Calculated properties

Crystal, Symmetry, Case, Method, Remark, Result
Y2SiTe, C2/m, -, TM, -, D(E) averaged from about 0.4 eV below to about 0.4 eV above EF 0.311 states/eV per atom
As7Ge4N, R3, lattice parameters set to Si4As7N values, HSEsol, -, D(E) averaged from about 0.4 eV below to about 0.4 eV above EF 0.178 states/eV per atom
Lu3O12Sc3Ta, R3, -, HSE03, "doubtful: the average over energy may be far from the value at the Fermi level itself, and can even change the other way", D(E) averaged from about 0.4 eV below to about 0.4 eV above EF 0.509 states/eV per atom
CdHgO2, P4/mmm, -, r2SCAN+SOC, -, D(E) averaged from about 0.4 eV below to about 0.4 eV above EF 0.180 states/eV per atom
Ba2GePb, C2, -, LDA, -, D(E) averaged from about 0.4 eV below to about 0.4 eV above EF 0.484 states/eV per atom
Li3Sr, Pm-3m, -, SCAN, -, D(E) averaged from about 0.4 eV below to about 0.4 eV above EF 0.750 states/eV per atom
Co2HfSi2, Fmmm, -, r2SCAN-L, -, D(E) averaged from about 0.4 eV below to about 0.4 eV above EF 0.533 states/eV per atom
GeInSb, P2_13, -, r2SCAN, -, D(E) averaged from about 0.4 eV below to about 0.4 eV above EF 0.571 states/eV per atom
As3SY4, Cmmm, -, HISS, -, D(E) averaged from about 0.4 eV below to about 0.4 eV above EF 0.189 states/eV per atom; ω_max(Γ) of the simulation cell 245.5 cm-1
Nb3Mn2Ag, P4/mmm, -, WC, -, D(E) averaged from about 0.4 eV below to about 0.4 eV above EF 0.788 states/eV per atom
cobalt distannide, I4/mcm, -, BEEF-vdW, -, D(E) averaged from about 0.4 eV below to about 0.4 eV above EF 0.636 states/eV per atom
AlB2-type vanadium diboride, P6/mmm, -, r2SCAN, -, D(E) averaged from about 0.4 eV below to about 0.4 eV above EF 0.372 states/eV per atom; ħω_p (directional average) 6.155 eV; free-carrier plasma energy in the ab plane 5.797 eV; c-axis Drude plasma frequency 6.814 eV; mean ρ0 × λ over crystal directions 7.249 10⁻¹⁶ Ω m²; in-plane ρλ product 7.959 10⁻¹⁶ Ω m²
PtRhTi2, P4/mmm, -, HISS, -, D(E) averaged from about 0.4 eV below to about 0.4 eV above EF 0.611 states/eV per atom; ω_max(Γ) of the simulation cell 325.9 cm-1
CNNbTa, P31m, -, HSEsol, -, D(E) averaged from about 0.4 eV below to about 0.4 eV above EF 0.266 states/eV per atom
N2ScY2, Cm, -, BLYP, -, D(E) averaged from about 0.4 eV below to about 0.4 eV above EF 0.446 states/eV per atom
Al3AsGa5N7, P3m1, -, HSE06, -, D(E) averaged from about 0.4 eV below to about 0.4 eV above EF 0.077 states/eV per atom
YPd3Au2, Cmmm, -, HSE06, -, D(E) averaged from about 0.4 eV below to about 0.4 eV above EF 0.357 states/eV per atom
Au4SSeTe2, Cm, -, PBEsol, -, D(E) averaged from about 0.4 eV below to about 0.4 eV above EF 0.307 states/eV per atom; G_Hill 10.38 GPa; E_Hill 29.07 GPa; ω_max(Γ) of the simulation cell 257.9 cm-1; alloy formation enthalpy from the Cmc21 parent compounds Au2TeS and Au2TeSe 3.996 meV per atom; isotropic Poisson ratio (VRH) 0.401
Cu4Ga2Ni5Pt, C2/m, -, BEEF-vdW, -, D(E) averaged from about 0.4 eV below to about 0.4 eV above EF 0.735 states/eV per atom; alloy formation enthalpy from the Cmmm parent compounds Ni3Cu2Ga and Pt3Cu2Ga 17.72 meV per atom
As2PSb3Y6, C2/m, -, PBEsol, -, D(E) averaged from about 0.4 eV below to about 0.4 eV above EF 0.186 states/eV per atom; G_Hill 45.30 GPa; E_Hill 113.1 GPa; isotropic Poisson ratio (VRH) 0.248; polycrystalline longitudinal sound velocity 4.827 km s⁻¹; isotropic aggregate VS 2.793 km s⁻¹
MnNi2Sc, P4/mmm, -, PBEsol, doubtful: it relaxed to a cell whose proportions differ from the given one's by over 8%, D(E) averaged from about 0.4 eV below to about 0.4 eV above EF 0.679 states/eV per atom; electron spin polarization in an energy window around EF -64.55 %; ω_max(Γ) of the simulation cell 294.4 cm-1; maximum spin magnetic moment on a single atom 3.308 μB
GeLaPt, Fdd2, -, HSE06, -, D(E) averaged from about 0.4 eV below to about 0.4 eV above EF 0.494 states/eV per atom
Hg4Si3GeTe4, P3m1, -, rVV10, -, D(E) averaged from about 0.4 eV below to about 0.4 eV above EF 0.224 states/eV per atom; G_Hill 8.53 GPa; E_Hill 21.26 GPa; elastic stiffness constant C11 31.06 GPa; elastic stiffness constant C12 -4.60 GPa; elastic stiffness constant C13 15.92 GPa
AuCu2In6Pd3, R-3, -, HSE06, -, D(E) averaged from about 0.4 eV below to about 0.4 eV above EF 0.363 states/eV per atom; ω_max(Γ) of the simulation cell 206.4 cm-1; alloy formation enthalpy from the P-3m1 parent compounds PdAuIn2 and PdCuIn2 6.334 meV per atom